Relaxed structures from a DFT study of these cases:
- an O vacancy with added N near the interface of amorphous HfO2 on amorphous Al2O3
- an O vacancy near the interface of amorphous HfO2 on amorphous Al2O3

They can include metastable forms and reference structures, such as a clean host or a free molecule. Learned potentials proposed many of the starting structures, and made any amorphous part.

A periodic cell (Al52Hf40NO157, charge +3), relaxed in r2SCAN:
250
Lattice="11 0 0 0 11 0 0 0 23.3476" pbc="T T T"
Al 3.31 7.166 0.032
O 0.752 4.529 0.147
Hf 0.066 6.572 0.186
Hf 1.177 9.501 0.366
Hf 4.695 2.34 0.459
O 9.675 3.116 0.531
O 2.419 0.175 0.57
O 3.761 5.462 0.554
O 7.097 7.262 0.654
Hf 8.182 1.871 0.829
Hf 4.515 10.005 0.947
O 10.083 8.262 1.118
Hf 8.086 8.936 1.075
O 1.708 7.592 1.221
O 4.412 7.834 1.346
O 8.575 10.992 1.481
O 7.53 5.006 1.596
O 0.965 1.946 1.677
Hf 5.405 5.848 1.82
O 6.314 9.819 1.774
O 4.444 1.198 2.04
O 5.104 3.791 1.981
Hf 0.087 3.789 2.115
O 10.291 5.775 2.073
O 0.931 9.776 2.407
Hf 2.344 0.718 2.732
O 7.141 1.804 2.744
O 3.495 9.964 2.674
O 1.712 4.362 2.978
Hf 2.974 8.028 3.086
Hf 10.785 8.072 3.063
O 8.436 9 3.15
Hf 8.446 5.295 3.346
Hf 7.375 10.852 3.306
O 4.018 6.328 3.402
O 9.546 3.518 3.511
O 6.625 6.496 3.499
Hf 5.258 2.641 3.673
O 1.349 7.009 3.736
O 3.434 1.832 4.124
O 9.461 6.963 4.219
O 7.061 4.018 4.329
O 1.204 0.863 4.389
O 8.916 0.494 4.496
Hf 2.555 5.202 4.509
O 4.462 4.238 4.592
Hf 7.489 7.986 4.74
O 6.359 9.783 4.744
Hf 8.341 2.487 4.944
O 10.866 9.017 4.911
O 3.224 8.535 5.001
O 6.401 1.647 5.279
Hf 10.742 10.972 5.346
O 1.841 3.574 5.54
Hf 5.732 5.608 5.461
O 7.781 6.068 5.694
O 5.748 7.604 5.867
Hf 2.558 1.636 6.01
Hf 4.645 9.336 6.039
O 4.137 0.298 6.129
O 10.255 1.991 6.079
O 1.392 6.116 6.119
Hf 10.521 7.229 6.125
O 10.104 5.144 6.176
O 8.592 8.654 6.239
O 3.858 5.698 6.639
O 1.393 0.013 6.75
O 4.21 2.8 6.833
O 8.196 3.193 6.827
Hf 0.713 4.242 7.03
Hf 5.607 1.342 7.251
O 9.897 10.633 7.32
O 6.301 4.997 7.357
Hf 8.381 5.131 7.414
O 0.893 8.198 7.426
Hf 7.898 9.925 7.578
Hf 2.59 6.988 7.687
O 5.864 10.223 7.687
O 7.731 0.928 7.771
O 1.52 2.458 7.81
Hf 9.541 1.797 7.888
O 9.534 6.962 7.884
O 3.67 8.751 7.891
Hf 4.626 4.237 8.16
Hf 0.678 9.999 8.297
O 10.096 3.77 8.4
O 1.538 5.386 8.521
O 3.854 0.952 8.695
O 5.87 2.739 8.914
O 10.916 0.811 9.301
O 4.09 5.97 9.287
O 8.344 9.321 9.368
Hf 4.258 10.123 9.436
O 8.357 5.515 9.539
Hf 2.083 1.752 9.636
O 3.294 3.512 9.601
O 2.073 10.455 9.749
Hf 9.399 7.495 9.841
O 5.744 8.565 9.929
O 10.93 8.896 9.995
O 2.248 7.324 10.126
Hf 9.738 4.323 10.31
Hf 2.345 5.175 10.373
O 5.771 0.11 10.47
O 9.361 2.242 10.515
O 0.936 3.697 10.544
Hf 5.271 2.22 10.824
Hf 4.472 7.333 10.778
O 10.564 6.141 10.929
Hf 7.114 9.696 11.061
Hf 10.259 0.375 11.24
O 3.452 1.478 11.242
O 3.627 9.125 11.251
O 8.285 7.866 11.446
Hf 1.552 8.904 11.389
O 5.001 4.011 11.554
O 8.305 0.192 11.688
O 0.989 1.445 11.691
N 8.788 2.941 11.664
O 3.37 5.996 12.119
O 5.929 6.675 12.093
Al 0.803 3.198 12.257
O 9.978 3.558 12.298
O 10.95 9.887 12.328
O 6.388 1.989 12.546
Al 10.729 6.217 12.712
Al 2.663 1.201 12.795
Al 5.197 5.209 12.758
O 1.063 7.454 12.839
Al 7.409 7.318 12.917
O 0.874 4.887 13.022
O 6.818 9.117 12.981
Al 8.101 1.506 13.085
O 8.986 6.07 13.323
O 2.101 10.471 13.253
O 9.944 0.989 13.414
O 2.165 2.874 13.384
Al 2.551 6.688 13.602
O 4.212 0.678 13.657
O 6.573 4.581 13.847
Al 0.333 10.72 13.947
O 3.508 8.163 14.001
Al 5.652 1.557 14.105
Al 8.301 4.571 14.172
O 8.56 2.844 14.316
Al 3.6 10.033 14.275
O 7.084 0.531 14.424
O 4.51 5.716 14.398
Al 6.838 9.801 14.618
Al 1.57 4.11 14.695
O 6.785 7.257 14.706
Al 10.183 2.167 14.893
O 0.828 1.2 14.967
Al 4.917 7.536 14.975
O 2.043 5.847 15.096
O 5.185 9.486 15.228
O 10.736 9.693 15.238
O 10.825 3.886 15.257
Al 5.5 4.514 15.279
O 5.286 2.728 15.452
O 8.159 9.214 15.642
O 3.094 10.827 15.798
O 8.407 5.231 15.851
Al 8.163 7.381 15.938
O 2.409 3.203 16.002
Al 2.188 1.351 16.076
O 9.961 7.109 16.124
O 9.589 1.23 16.269
Al 10.257 5.229 16.438
Al 9.27 10.432 16.397
Al 0.036 8.485 16.512
O 4.304 7.25 16.612
Al 2.33 6.294 16.836
O 5.883 4.913 16.958
O 1.622 7.955 17.145
Al 4.301 10.324 17.061
Al 5.547 2.335 17.243
O 0.741 5.542 17.337
O 7.263 2.877 17.419
Al 7.667 4.699 17.421
O 5.38 0.654 17.512
O 7.339 7.169 17.503
O 8.013 0.015 17.648
Al 8.538 1.685 17.588
O 10.316 9.698 17.654
O 2.547 1.559 17.767
Al 2.572 3.395 17.8
Al 5.579 7.584 17.799
O 9.593 4.421 17.942
O 3.207 5.175 17.93
O 5.465 9.29 17.981
O 2.927 10.096 18.228
O 4.436 3.158 18.439
Al 4.913 4.968 18.515
Al 6.745 10.343 18.65
Al 2.095 8.678 18.705
O 1.175 3.549 18.929
Al 0.19 5.054 19.019
O 7.64 5.167 19.143
O 9.158 2.087 19.162
O 5.309 6.591 19.194
Al 10.676 10.402 19.248
Al 2.674 0.528 19.289
Al 7.977 7.046 19.307
O 0.841 0.668 19.538
O 9.697 6.98 19.503
O 7.539 8.925 19.492
Al 8.837 3.871 19.632
O 0.679 9.03 19.692
O 3.061 7.941 19.95
O 1.109 6.29 19.955
O 6.687 0.467 20.127
Al 0.979 2.332 20.202
O 2.736 2.017 20.318
O 5.356 4.456 20.304
Al 3.97 3.227 20.433
Al 10.993 7.598 20.448
O 9.443 10.803 20.413
O 10.303 4.266 20.549
Al 8.267 1.296 20.551
O 3.779 10.669 20.559
Al 2.685 6.336 20.782
O 7.862 3.072 20.906
Al 5.723 6.127 21.01
O 7.252 7.043 21.041
O 2.973 4.559 21.134
Al 7.217 8.795 21.213
Al 3.967 8.914 21.164
Al 5.276 0.348 21.289
O 5.069 2.282 21.463
O 5.634 9.417 21.629
Al 6.396 3.518 21.672
O 4.317 6.995 21.737
O 0.463 2.425 21.917
O 0.087 8.121 22.159
Al 9.549 10.655 22.157
O 8.492 1.046 22.341
Al 10.377 3.881 22.349
O 6.383 5.129 22.446
O 1.943 6.371 22.438
O 8.389 9.335 22.439
O 9.447 5.556 22.729
O 3.091 8.975 22.808
Al 2.511 4.579 22.912
O 0.085 10.977 22.921
O 5.162 0.45 23.066
O 2.817 2.816 23.248
Al 1.337 1.558 23.283
O 6.638 2.757 23.341
Al 7.786 5.763 23.324

A periodic cell (Al52Hf40NO157, charge +3), relaxed in r2SCAN:
250
Lattice="11 0 0 0 11 0 0 0 23.3476" pbc="T T T"
Al 3.304 7.167 0.044
O 0.753 4.524 0.153
Hf 0.064 6.567 0.193
Hf 1.177 9.496 0.367
Hf 4.691 2.318 0.457
O 9.673 3.116 0.533
O 2.42 0.167 0.579
O 3.754 5.462 0.561
O 7.098 7.262 0.647
Hf 8.181 1.87 0.828
Hf 4.507 10.003 0.973
O 10.082 8.255 1.118
Hf 8.085 8.935 1.076
O 1.713 7.594 1.224
O 4.41 7.829 1.359
O 8.572 10.99 1.475
O 7.528 5.001 1.586
O 0.955 1.937 1.677
Hf 5.409 5.832 1.805
O 6.313 9.812 1.775
O 4.442 1.174 2.042
O 5.097 3.777 1.964
Hf 0.085 3.783 2.12
O 10.283 5.764 2.067
O 0.917 9.788 2.401
Hf 2.32 0.702 2.739
O 7.136 1.805 2.725
O 3.488 9.948 2.71
O 1.708 4.351 2.984
Hf 2.98 8.005 3.103
Hf 10.786 8.08 3.064
O 8.442 9.005 3.146
Hf 8.447 5.298 3.339
Hf 7.371 10.859 3.302
O 4.035 6.312 3.419
O 9.543 3.522 3.518
O 6.627 6.501 3.473
Hf 5.232 2.623 3.658
O 1.345 7 3.715
O 3.395 1.839 4.107
O 9.472 6.959 4.217
O 7.048 4.022 4.307
O 1.183 0.849 4.399
O 8.906 0.505 4.489
Hf 2.546 5.188 4.523
O 4.449 4.215 4.578
Hf 7.485 7.988 4.722
O 6.343 9.781 4.722
Hf 8.325 2.497 4.936
O 10.866 9.018 4.908
O 3.195 8.459 5.048
O 6.38 1.643 5.234
Hf 5.721 5.612 5.4
Hf 10.719 10.966 5.36
O 1.806 3.567 5.557
O 7.777 6.065 5.662
O 5.748 7.602 5.843
Hf 2.526 1.621 6.009
Hf 4.636 9.326 6.02
O 4.105 0.276 6.066
O 10.235 1.997 6.09
O 1.357 6.118 6.091
Hf 10.519 7.234 6.125
O 10.082 5.132 6.228
O 8.578 8.673 6.212
O 3.827 5.694 6.569
O 1.348 0.017 6.779
O 4.168 2.789 6.785
O 8.169 3.211 6.816
Hf 0.684 4.218 7.054
Hf 5.574 1.327 7.192
O 6.277 5.034 7.316
O 9.859 10.634 7.312
Hf 8.345 5.151 7.412
O 0.887 8.239 7.416
Hf 2.586 7.016 7.612
Hf 7.873 9.902 7.572
O 7.674 0.904 7.677
O 5.834 10.201 7.662
Hf 9.462 1.783 7.874
O 1.506 2.441 7.85
O 9.509 7.003 7.86
O 3.687 8.747 7.889
Hf 4.615 4.242 8.097
Hf 0.612 10.02 8.338
O 10.069 3.7 8.466
O 1.508 5.437 8.477
O 3.83 0.908 8.607
O 5.832 2.72 8.782
O 4.102 6.01 9.213
O 10.685 0.812 9.377
O 8.369 9.329 9.364
Hf 4.291 10.12 9.414
O 8.363 5.567 9.516
Hf 2.249 1.782 9.631
O 3.298 3.576 9.551
O 2.052 10.473 9.75
Hf 9.389 7.477 9.835
O 5.785 8.571 9.939
O 10.976 8.809 9.996
O 2.278 7.331 10.139
Hf 9.689 4.298 10.33
Hf 2.354 5.22 10.301
O 5.85 0.122 10.386
O 8.071 2.753 10.41
O 0.959 3.796 10.563
Hf 4.503 7.332 10.744
Hf 5.605 2.282 10.801
O 10.49 6.105 10.964
Hf 7.172 9.735 11.052
O 3.699 1.577 11.203
O 3.653 9.129 11.219
Hf 10.313 0.459 11.342
O 5.227 4.089 11.415
O 8.289 7.894 11.445
Hf 1.574 8.891 11.375
O 1.222 1.41 11.611
O 10.075 2.588 11.567
O 8.347 0.285 11.678
N 8.578 3.053 11.683
O 3.383 5.911 12.101
O 5.916 6.72 12.126
Al 0.826 3.124 12.198
O 0.006 9.906 12.33
O 6.435 2.008 12.646
Al 2.803 1.225 12.71
Al 5.216 5.205 12.724
Al 10.695 6.194 12.735
O 1.107 7.338 12.816
Al 7.417 7.353 12.914
O 6.875 9.169 12.986
Al 8.151 1.546 13.136
O 0.463 4.646 13.091
O 2.199 2.901 13.348
O 8.941 6.082 13.323
O 2.163 10.495 13.256
O 9.994 0.936 13.519
Al 2.646 6.665 13.611
O 4.273 0.671 13.663
O 6.536 4.555 13.88
O 3.54 8.171 13.987
Al 0.409 10.713 13.985
Al 5.687 1.549 14.166
Al 8.262 4.601 14.178
O 8.722 2.916 14.255
Al 3.64 10.044 14.275
O 4.488 5.731 14.372
O 7.149 0.561 14.493
Al 6.884 9.823 14.63
Al 1.534 4.04 14.706
O 6.804 7.26 14.701
O 0.881 1.2 15.011
Al 10.248 2.149 14.964
O 2.009 5.793 15.042
Al 4.958 7.564 14.965
O 5.228 9.487 15.211
Al 5.444 4.515 15.294
O 10.788 9.673 15.25
O 10.88 3.807 15.438
O 5.286 2.72 15.488
O 8.192 9.204 15.648
O 3.145 10.824 15.807
O 8.414 5.221 15.861
Al 8.181 7.372 15.941
O 2.476 3.193 15.995
Al 2.251 1.349 16.086
O 9.975 7.092 16.124
O 9.598 1.217 16.3
Al 9.289 10.422 16.411
Al 10.264 5.205 16.469
Al 0.052 8.465 16.519
O 4.333 7.247 16.588
Al 2.315 6.267 16.808
O 5.878 4.909 16.963
O 1.648 7.941 17.132
Al 4.312 10.325 17.094
Al 5.555 2.334 17.274
O 7.273 2.874 17.429
Al 7.663 4.704 17.43
O 0.744 5.555 17.357
O 5.395 0.651 17.541
O 7.35 7.155 17.504
Al 8.54 1.673 17.61
O 8.024 0 17.661
O 10.326 9.675 17.661
O 2.571 1.555 17.78
Al 2.583 3.39 17.801
Al 5.589 7.573 17.794
O 3.216 5.171 17.903
O 9.592 4.434 17.974
O 5.477 9.28 17.984
O 2.927 10.089 18.236
O 4.439 3.159 18.459
Al 4.912 4.968 18.525
Al 2.105 8.66 18.703
Al 6.755 10.332 18.664
O 1.184 3.547 18.929
Al 0.195 5.051 19.035
O 9.164 2.086 19.176
O 7.629 5.163 19.155
O 5.309 6.59 19.195
Al 2.673 0.521 19.303
Al 7.981 7.038 19.316
Al 10.683 10.391 19.253
O 0.841 0.665 19.535
O 9.7 6.973 19.517
O 7.547 8.91 19.497
Al 8.836 3.873 19.643
O 0.69 9.02 19.691
O 1.113 6.287 19.967
O 3.068 7.933 19.955
O 6.695 0.459 20.134
Al 0.976 2.33 20.205
O 2.731 2.01 20.331
O 5.35 4.456 20.316
Al 3.965 3.221 20.444
O 9.448 10.794 20.414
Al 10.998 7.595 20.456
Al 8.271 1.294 20.56
O 10.309 4.257 20.557
O 3.78 10.663 20.564
Al 2.687 6.334 20.796
O 7.859 3.07 20.911
Al 5.722 6.124 21.019
O 2.97 4.555 21.141
O 7.255 7.032 21.051
Al 7.223 8.785 21.218
Al 3.97 8.908 21.171
Al 5.28 0.335 21.293
O 5.068 2.271 21.465
O 5.64 9.409 21.616
Al 6.392 3.514 21.678
O 4.316 6.99 21.747
O 0.463 2.42 21.921
O 0.092 8.123 22.165
Al 9.554 10.65 22.158
O 8.5 1.042 22.341
Al 10.381 3.876 22.356
O 1.941 6.369 22.447
O 8.394 9.331 22.44
O 6.376 5.124 22.456
O 9.45 5.555 22.726
O 3.096 8.973 22.815
Al 2.509 4.574 22.921
O 0.091 10.976 22.917
O 5.158 0.43 23.069
Al 1.335 1.55 23.286
O 6.632 2.745 23.338
O 2.816 2.809 23.253
Al 7.788 5.764 23.318

A periodic cell (Al52Hf40NO157, charge +2, net moment 1 μB), relaxed in r2SCAN:
250
Lattice="11 0 0 0 11 0 0 0 23.3476" pbc="T T T"
Al 3.323 7.168 0.026
O 0.765 4.518 0.149
Hf 0.077 6.56 0.229
Hf 1.204 9.493 0.344
Hf 4.707 2.307 0.447
O 9.681 3.1 0.522
O 3.779 5.459 0.538
O 2.437 0.165 0.558
O 7.125 7.254 0.656
Hf 8.185 1.855 0.813
Hf 4.533 10 0.974
O 10.092 8.248 1.143
Hf 8.095 8.938 1.075
O 1.76 7.601 1.187
O 4.434 7.839 1.334
O 8.601 10.987 1.476
O 7.514 4.982 1.596
O 0.98 1.929 1.676
Hf 5.4 5.828 1.822
O 6.336 9.817 1.791
O 4.444 1.157 2.018
O 5.098 3.766 1.955
O 10.234 5.684 2.039
Hf 0.082 3.766 2.125
O 0.941 9.818 2.381
Hf 2.355 0.709 2.737
O 7.112 1.785 2.671
O 3.5 9.948 2.702
O 1.704 4.397 2.955
Hf 2.946 8.018 3.081
Hf 10.736 8.232 3.125
O 8.466 9.019 3.158
Hf 8.468 5.279 3.334
O 3.982 6.314 3.349
Hf 7.397 10.877 3.332
O 9.562 3.496 3.534
O 6.63 6.476 3.501
Hf 5.28 2.629 3.66
O 1.27 7.091 3.693
O 3.455 1.835 4.104
O 9.462 6.968 4.204
O 7.091 4 4.345
O 1.242 0.84 4.417
O 8.946 0.531 4.494
Hf 2.582 5.18 4.5
O 4.498 4.248 4.553
Hf 7.498 7.964 4.73
O 6.38 9.764 4.738
Hf 8.382 2.499 5.015
O 3.217 8.447 5.028
O 10.826 9.101 4.958
O 6.433 1.608 5.21
Hf 10.753 0.066 5.436
O 1.867 3.537 5.487
Hf 5.765 5.583 5.487
O 7.795 6.062 5.719
O 5.763 7.585 5.854
Hf 2.591 1.617 6.025
O 1.39 6.096 6.048
Hf 4.649 9.306 6.022
O 4.158 0.266 6.062
O 10.275 2.043 6.14
Hf 10.504 7.227 6.132
O 10.095 5.15 6.174
O 8.607 8.631 6.234
O 3.869 5.672 6.593
O 1.384 0.022 6.817
O 4.267 2.795 6.777
O 8.168 3.193 6.888
Hf 0.717 4.202 6.969
Hf 5.618 1.302 7.21
O 6.312 5.021 7.405
O 0.901 8.206 7.37
O 9.873 10.653 7.398
Hf 8.401 5.122 7.461
O 7.686 0.869 7.607
Hf 2.6 6.993 7.607
Hf 7.892 9.872 7.576
O 5.854 10.172 7.669
O 1.638 2.49 7.793
O 9.514 6.952 7.91
O 3.701 8.729 7.876
Hf 9.443 1.779 8.024
Hf 4.64 4.205 8.16
O 10.181 3.787 8.357
O 1.562 5.389 8.435
Hf 0.62 9.974 8.353
O 3.851 0.908 8.595
O 5.866 2.689 8.875
O 4.106 5.969 9.239
O 10.986 0.867 9.366
O 8.382 9.296 9.365
Hf 4.291 10.114 9.409
Hf 2.168 1.734 9.601
O 3.342 3.531 9.639
O 8.417 5.396 9.602
O 2.095 10.425 9.708
Hf 9.386 7.388 9.888
O 5.766 8.583 9.947
O 10.987 8.681 9.93
O 8.903 2.256 9.973
O 2.299 7.332 10.103
Hf 9.787 4.065 10.283
Hf 2.329 5.212 10.283
O 5.866 0.129 10.361
O 0.973 3.686 10.464
Hf 4.441 7.355 10.735
Hf 5.441 2.211 10.84
O 10.596 6.015 10.908
Hf 7.19 9.749 11.017
O 3.627 1.446 11.199
O 3.631 9.152 11.226
Hf 10.167 0.956 11.305
Hf 1.517 9.024 11.338
O 8.191 7.844 11.442
O 5.231 4.02 11.521
O 1.212 1.459 11.65
O 8.292 0.29 11.747
O 10.159 2.988 12.069
O 3.413 5.938 12.076
O 5.85 6.742 12.137
O 10.941 10.165 12.069
Al 0.946 3.19 12.209
Al 10.987 6.189 12.599
Al 2.73 1.181 12.726
O 6.463 1.948 12.656
Al 5.176 5.229 12.733
O 1.15 7.495 12.782
Al 7.204 7.542 12.939
O 1.036 4.85 12.952
O 6.742 9.277 12.975
O 2.087 10.432 13.212
Al 8.048 1.252 13.324
O 2.281 2.858 13.39
N 9.338 5.809 13.447
O 9.85 0.835 13.59
Al 2.603 6.648 13.573
O 4.209 0.628 13.655
O 8.755 6.984 13.827
O 6.555 4.638 13.894
Al 0.301 10.687 13.855
O 3.476 8.158 14.01
Al 5.609 1.517 14.159
Al 8.245 4.414 14.247
O 8.561 2.738 14.294
Al 3.532 10.023 14.283
O 4.444 5.699 14.39
O 6.992 0.457 14.598
Al 1.605 4.088 14.677
Al 6.744 9.695 14.722
O 6.568 7.465 14.765
O 0.843 1.204 14.899
Al 10.223 2.127 14.89
Al 4.795 7.545 15.038
O 2.016 5.848 15.083
O 10.833 3.872 15.214
O 10.772 9.646 15.185
Al 5.435 4.513 15.288
O 5.065 9.517 15.324
O 5.259 2.724 15.464
O 8.176 9.194 15.642
O 8.388 5.198 15.843
Al 8.184 7.341 15.826
O 3.031 10.828 15.796
O 2.403 3.201 16.011
Al 2.161 1.351 16.059
O 9.97 7.07 16.198
O 9.631 1.234 16.3
Al 10.271 5.212 16.436
Al 9.281 10.427 16.374
Al 0.039 8.464 16.492
O 4.234 7.214 16.665
Al 2.325 6.274 16.841
O 5.855 4.906 16.958
Al 4.295 10.296 17.021
O 1.61 7.928 17.15
Al 5.543 2.318 17.255
O 0.756 5.492 17.339
O 7.259 2.876 17.411
Al 7.647 4.726 17.426
O 7.354 7.108 17.45
O 5.36 0.636 17.502
O 8.012 0.012 17.622
Al 8.541 1.683 17.585
O 10.34 9.705 17.622
O 2.519 1.548 17.758
Al 2.55 3.379 17.811
Al 5.596 7.551 17.781
O 9.584 4.412 17.933
O 3.196 5.148 17.947
O 5.48 9.261 17.956
O 2.935 10.071 18.215
O 4.432 3.136 18.446
Al 4.898 4.951 18.526
Al 6.751 10.322 18.624
Al 2.095 8.657 18.698
O 1.157 3.527 18.943
Al 0.182 5.043 19.027
O 9.168 2.072 19.156
O 7.637 5.155 19.152
O 5.32 6.574 19.184
Al 10.681 10.381 19.233
Al 2.681 0.507 19.272
Al 7.997 7.033 19.278
O 0.849 0.639 19.544
O 9.714 6.947 19.503
O 7.571 8.907 19.452
Al 8.833 3.855 19.625
O 0.673 9.004 19.684
O 3.062 7.924 19.945
O 1.116 6.27 19.958
O 6.695 0.447 20.101
Al 0.983 2.302 20.206
O 2.739 1.996 20.307
O 5.351 4.444 20.306
Al 3.969 3.207 20.434
O 9.446 10.78 20.398
Al 8.269 1.277 20.537
Al 0.001 7.573 20.46
O 3.787 10.655 20.542
O 10.288 4.256 20.552
Al 2.693 6.319 20.783
O 7.846 3.045 20.878
Al 5.745 6.12 20.999
O 7.268 7.041 21.013
O 2.975 4.54 21.131
Al 3.984 8.898 21.147
Al 7.246 8.788 21.181
Al 5.288 0.322 21.273
O 5.074 2.258 21.452
O 5.658 9.402 21.573
Al 6.397 3.507 21.662
O 4.331 6.982 21.725
O 0.474 2.418 21.917
Al 9.561 10.642 22.145
O 0.094 8.103 22.172
O 8.499 1.029 22.321
Al 10.391 3.882 22.353
O 6.417 5.123 22.424
O 1.953 6.358 22.436
O 8.398 9.324 22.432
O 9.464 5.556 22.728
O 3.117 8.976 22.788
Al 2.52 4.572 22.913
O 0.101 10.965 22.9
O 5.187 0.415 23.052
O 2.831 2.806 23.243
Al 1.352 1.55 23.283
O 6.641 2.746 23.319
Al 7.804 5.747 23.336
